First-principles data

| Compound | Symmetry | Case | Theory | Result |
|---|---|---|---|---|
| In5Sn | R32 | +2% biaxial strain in the (0001) plane, other dimensions held | DFT (PBEsol) | mean distance to the nearest neighbour 3.297 Å; shortest distance from In to its first shell of neighbours 3.293 Å; longest distance from In to its first shell of neighbours 3.424 Å |
| AgIn2 | I4/mcm | at the lattice parameters of NiIn2 | DFT (PBE) | mean distance to the nearest neighbour 2.787 Å; mean distance from the Ag site to its 10 nearest neighbours 2.794 Å |
| 1T-tin diselenide | P-3m1 | +2% [1-100] uniaxial strain, lateral dimensions fixed | PBE+D3(BJ) | mean distance to the nearest neighbour 2.736 Å; shortest distance from Sn to its first shell of neighbours 2.736 Å; longest distance from Sn to its first shell of neighbours 2.759 Å |
| AuCuSb | Pmm2 | under biaxial strain of -1.5% in the (001) plane, other dimensions fixed | DFT (PBEsol) | mean distance to the nearest neighbour 2.648 Å; shortest distance from Au to its first shell of neighbours 2.608 Å; longest distance from Au to its first shell of neighbours 2.938 Å |
| In3ScO6 | R3 | sheared by +3% between the [1-100] and [11-20] axes | DFT (PBE) | mean distance to the nearest neighbour 2.114 Å; shortest distance from O to its first shell of neighbours 2.073 Å; longest distance from O to its first shell of neighbours 2.310 Å |
| cesium thallium trichloride | Fm-3m | +2% [111] uniaxial strain, lateral dimensions fixed | r2SCAN meta-GGA | mean distance to the nearest neighbour 2.918 Å; shortest distance from Cl to its first shell of neighbours 2.614 Å; longest distance from Cl to its first shell of neighbours 2.614 Å |
| PdSeS | Pca21 | +2% biaxial strain in the (001) plane, other dimensions held | rev-vdW-DF2 | mean distance to the nearest neighbour 2.317 Å; shortest distance from Se to its first shell of neighbours 2.285 Å; longest distance from Se to its first shell of neighbours 2.502 Å |
| Sr2GaNbO6 | P4/mmm | +3.6% shear strain between [100] and [001] | DFT (PBEsol) | mean distance to the nearest neighbour 2.090 Å; shortest distance from O to its first shell of neighbours 1.943 Å; longest distance from O to its first shell of neighbours 2.025 Å |